Simulation summary

We ran DFT (PBEsol) on a Re substitutional on Ca in triclinic CaGe2O5 (1/4 substitution) and found that its substitution energy is 9.83 eV.
We ran DFT (PBEsol) on chromium cobalt germanide (CrCo2Ge) in Cmmm and found that its volume per atom is 11.5 Å^3/atom.
We ran SevenNet-l3i5 (machine-learned potential) on intermetallic Co2Pt3Cu in P4/mmm (remark: without LO-TO splitting) and found that its highest phonon wavenumber at q = 0 (without LO–TO splitting) is 271 cm^-1.
We ran r2SCAN meta-GGA on the (10-10) facet of hafnium iridium gallium germanide (Hf3Ir3GaGe2) in P-62m (t_film = 5.6 Å) and found that its E_vac − E_F is 4.15 eV.
We ran DFT-LDA on the (010) facet of chromium nitride (Cr4N) in Fdd2 (t_film = 9.2 Å) and found that its mean density of states in a window of roughly ±0.2 eV centred on E_F is 1.027 states/eV per atom.
We ran r2SCAN meta-GGA on the (100) facet of barium neodymium cobalt oxide (BaNd2CoO5) in Immm (t_film = 3.7 Å) and found that its E_surf is 0.95 J/m².
When a neutral Mo vacancy (site 2 of 2) in WMo3S8 in P-6m2 (48-atom cell) is calculated with HSE06+D3(BJ) (remark: doubtful: the moment doesn't fit the electron count, so bands are partly filled on this k-mesh), the computed E_LUMO − E_HOMO is 0.000 eV, the cell spin magnetic moment is 1.501 μ_B and the maximum local spin moment is 0.182 μ_B.
When SnSeS in Pc is calculated with GLLB-SC, the directionally averaged hole effective mass (harmonic mean) is 0.610 m₀.
We ran DFT (PBEsol) on a neutral Pd antisite on the vanadium site (next to 8 Pd and 4 V) in intermetallic V3Pd5 in Cmmm (32-atom simulation cell) and found that its mean density of states in a window of roughly ±0.4 eV centred on E_F is 1.127 states/eV per atom, its near-E_F spin polarization is 8.27 %, its cell spin magnetic moment is 0.949 μ_B and its maximum local spin moment is 0.477 μ_B.
We ran rSCAN on an In substitutional on Fe in iron silicide (FeSi) in Pm-3m (1/16 substitution) (remark: doubtful: it includes the strain energy of another functional's geometry) and found that its substitution energy is 6.55 eV.
We ran r2SCAN+SOC on intermetallic Sc3Ir2Zn in P4/mmm and found that its mean density of states in a window of roughly ±0.4 eV centred on E_F is 0.392 states/eV per atom.
We ran HISS on an atomically thin sheet of USb2O6 in C2/m (thickness 1 layer) and found that its conduction band minimum below the vacuum level is 2.79 eV.
We ran GFN1-xTB (tight binding) on a neutral N vacancy (site 3 of 3) in B3N2P in C222 (24-atom cell) and found that its computed largest gap near E_F is 2.842 eV and its computed E_LUMO − E_HOMO is 0.000 eV.
We ran r2SCAN meta-GGA on a neutral B interstitial in intermetallic NbMo15 in Pm-3m (32-atom simulation cell) and found that its largest atomic shift in the host crystal is 0.387 angstrom.
We ran DFT (PBEsol) on the (11-20) facet of Th2N2S in P-3m1 (t_film = 12.0 Å) and found that its conduction band minimum below the vacuum level is 2.24 eV.
When a Ga substitutional on Al in platinum aluminum silicide (Pt5AlSi) in P4/mmm (1/4 substitution) is calculated with DFT (PBEsol), the mean density of states in a window of roughly ±0.4 eV centred on E_F is 0.457 states/eV per atom.
When the (001) surface of In2Te in C2/m (6.2 Å film) is calculated with HSE06 hybrid DFT, the E_vac − E_F is 3.56 eV.
When intermetallic Rh3Cu4 in I4/mmm is calculated with DFT-LDA, the mean density of states in a window of roughly ±0.4 eV centred on E_F is 1.002 states/eV per atom.
We ran DFT (PBEsol) on the (11-20) facet of HgGaSbTe in R3m (t_film = 11.1 Å) and found that its VBM depth below vacuum is 4.74 eV.
We ran HSE12s on the (010) facet of intermetallic SrMgAgAl2 in Imm2 (t_film = 6.8 Å) (remark: doubtful: it includes the strain energy of another functional's geometry) and found that its E_surf is 0.87 J/m².
We ran DFT-LDA on the (010) facet of tin selenide (Sn5Se6) in C2/m (t_film = 6.1 Å) (remark: doubtful: it includes the strain energy of another functional's geometry) and found that its E_surf is 0.83 J/m².
We ran HSE06 hybrid DFT on a neutral Fe vacancy (site 1 of 3) in Sr4RuFe3O12 in P4/mmm (40-atom cell, from the pure elements) (remark: doubtful: it includes the strain energy of another functional's geometry) and found that its E_form is 7.26 eV.
We ran SevenNet-l3i5 (machine-learned potential) on a neutral vacancy on the Ta sublattice in VTaCSi in P-3m1 (32-atom simulation cell, with respect to the elemental phases) and found that its E_form is 3.01 eV.
When the (100) surface of Ba3Pd2Ga2 in Immm (8.7 Å film) is calculated with DFT (PBEsol), the E_vac − E_F is 2.76 eV.
When BeHg4Te5 in I-4 is calculated with r2SCAN meta-GGA, the volume per atom is 32.4 Å^3/atom.
When Pd2Au2Al in I4/mmm is calculated with DFT-LDA, the formation enthalpy is -0.51 eV atom⁻¹.
When the (100) surface of Cu5In in Cmmm (7.6 Å film) is calculated with HSE06 hybrid DFT, the computed E_gap is 0.00 eV.
We ran vdW-DF2 on Cu substituting for Zn (10-fold site) in LaNi4Zn8 in C2/m (1 in 16) and found that its mean density of states in a window of roughly ±0.4 eV centred on E_F is 0.544 states/eV per atom.
When the (10-10) facet of lutetium silver telluride (LuAgTe2) in P-3m1 (t_film = 11.1 Å) is calculated with DFT-LDA (remark: doubtful: it includes the strain energy of another functional's geometry), the E_surf is 0.61 J/m².
We ran r2SCAN+rVV10 on RaCoO6At in P312 and found that its formation enthalpy is -1.34 eV atom⁻¹.
We ran DD-r2SCANH on an Ag substitutional on Mo in α-MoO3 (dopant: Ag, 12.5%) (remark: doubtful) and found that its computed largest gap near E_F is 1.588 eV. Measurements on undoped MoO3 (α, orthorhombic, Pnma) find an optical gap of 3.1 eV (powder, 298 K, approximate, UV-Vis diffuse reflectance).
We ran r2SCAN meta-GGA on the (10-10) facet of magnesium cadmium sulfide (MgCd2S3) in P-3m1 (t_film = 9.8 Å) and found that its conduction band minimum below the vacuum level is 4.44 eV.